Computed values

According to GGA-PBE, NbWNiSi6 (I4mm) has an E_f of -0.31 eV per atom.